{"compound": "TiSi2(131) surface step SiCl3(ad) → SiCl2(ad) + Cl(ad) (Strukturbericht C54, Si/Ti-terminated, cell edges a < b < c)", "method": "r2SCAN+rVV10//rev-vdW-DF2", "remark": "not checked against measurements", "ΔE of reaction with adsorbates at infinite separation [eV]": -1.36}
{"compound": "dissociation of adsorbed CH3N(CH)CH2 into adsorbed CH3N(C)CH2 and H on Ir(111)", "method": "rev-vdW-DF2", "remark": "not checked against measurements", "ΔE of reaction with adsorbates at infinite separation [eV]": 0.06}